## CsErS2 [P63/mmc]
r²SCAN+rVV10 shifted to the HSE06 gap results
n∞: 2.18
ε_inf: 4.74
index of refraction at 589 nm: 2.27
long-wavelength birefringence: 0.044
589 nm birefringence: 0.055
Abbe value: 17